Computed values

r²SCAN (VASP, relaxed, mesh: 1, repeats: 2x2x1, spin orbit: False) gives Ge hopping along Si⁴⁺-O-Si⁴⁺ in amorphous SiO2 with an oxygen vacancy (across 28: Si-O-Si 136°) a formation energy with respect to the atom in crystalline silicon of 4.48 eV.